Computed values

Calculations on Zn6InGa8 (R-3) with LDA (remark: doubtful) yield a D(E) averaged from about 0.4 eV below to about 0.4 eV above E$_{F}$ of 0.354 states/eV per atom.

With HSE12, we obtain for a nanosheet of In$_{2}$S$_{3}$ an electron affinity (EA) of 4.54 eV.

With TASK, we obtain for $\mathrm{Mg_{Ti}}$ in hexagonal ZnTiO$_{3}$ (site fraction 1/8) a total spin moment per cell of 2 Bohr magnetons and a highest spin magnetic moment among all atomic sites of 0.203 Bohr magnetons.

With OFR2, we obtain for Ba$_{2}$ScO$_{4}$ (0 0 1) (I4/mmm, No. 139) (film 19.8 angstroms in thickness) (remark: doubtful: it includes the strain energy of another functional's geometry) a surface formation energy of 0.56 J m-2.

With PBEsol, we obtain for $\mathrm{C_{i}}^{0}$ in Ge$_{2}$SiC (Pm, No. 6) (24-site supercell) a D(E) averaged from about 0.4 eV below to about 0.4 eV above E$_{F}$ of 0.156 states/eV per atom.

With SevenNet-0 (machine-learned potential), we obtain for InAl$_{2}$As$_{3}$ (1 1 0) (Cmc2$_{1}$, No. 36) (film 12.3 angstroms in thickness) a surface formation energy of 0.46 J m-2.

With PBEsol, we obtain for BaPtTe (11$\bar{2}$0) (P6$_{3}$/mmc, No. 194) (film 6.9 angstroms in thickness) an electron affinity (EA) of 3.22 eV.

Calculations on a neutral Ir vacancy (site 1 of 3) in Y2Ir4GeSi3 (P-4m2) (30-atom cell) with HSE06 yield a D(E) averaged from about 0.4 eV below to about 0.4 eV above E$_{F}$ of 0.396 states/eV per atom.

With r2SCAN+rVV10+SOC, we obtain for a neutral Zn vacancy (3-fold site) in Zn2GeSiN4 (Pm) (32-atom cell, from the pure elements) an energy of formation of 4.56 eV.

Calculations on TiVO$_{4}$ (1 1 0) (I4$_{1}$md, No. 109) (film 11.4 angstroms in thickness) with HSE06 yield an electron affinity (EA) of 5.19 eV.

With r2SCAN, we obtain for Mg$_{2}$CdHgZn$_{4}$Te$_{8}$ (Amm2, No. 38) an orientationally averaged effective hole mass (harmonic average) of 0.274 m_e and a mixing enthalpy with respect to I$\bar{4}$2m MgCdZn$_{2}$Te$_{4}$ and I$\bar{4}$2m MgHgZn$_{2}$Te$_{4}$ of -0.007 meV per atom.

With r2SCAN, we obtain for a (110) film of LiNi2Si (about 10 Å thick, with Mg for the outermost Li) an electron work function of 3.83 eV.

With PBEsol+DMFT, we obtain for TaPd (1 1 0) (P4/nmm, No. 129) (film 9.3 angstroms in thickness) a calculated VBM–CBM gap of 0.00 eV.

Calculations on $\mathrm{Ba_{Ca}}$ in CaTaAs$_{2}$ (R$\bar{3}$m, No. 166) (site fraction 1/7) with SOGGA11 yield a D(E) averaged from about 0.4 eV below to about 0.4 eV above E$_{F}$ of 0.432 states/eV per atom.

Calculations on Ag substituting for Ti in tetragonal PbTiO3 (P4mm) (1 in 8) with r2SCAN (remark: doubtful: the moment doesn't fit the electron count, so bands are partly filled on this k-mesh) yield a total spin moment per cell of 0.852 Bohr magnetons and a highest spin magnetic moment among all atomic sites of 0.427 Bohr magnetons.

With AM05, we obtain for Au substituting for Zn in Ba3Pd4Zn4 (I-42m) (1 in 12) a D(E) averaged from about 0.4 eV below to about 0.4 eV above E$_{F}$ of 0.540 states/eV per atom.